Simulation summary

SrCaTiO4 in Pbcm
functional: r2SCAN
formation energy: -3.36 eV per atom

Hg3CdSe4 in No. 31
functional: r2SCAN+rVV10
formation energy: -0.35 eV per atom